First-principles data

## Ga2 O2 Sc5 Y1 (space group Amm2, orthorhombic)
r²SCAN results
average bond length from Sc to its 2 closest atoms: 2.260 Å